DFT results

Crystal, System, Method, Remark, Br–Hf nearest-neighbour bond length for charge -4 [Å], Magnitude of the Br displacement from its lattice site for defect charge -4 [Å], Br–Hf nearest-neighbour bond length for charge -5 [Å], Magnitude of the Br displacement from its lattice site for defect charge -5 [Å]
ferroelectric orthorhombic HfO2, "bromine on the oxygen site (Br(O)), on the 4a site with 3 Hf + 1 O neighbours at a mean 2.21 Å", DFT (r2SCAN), this charge state isn't settled, 2.47, 0.28, 2.45, 0.23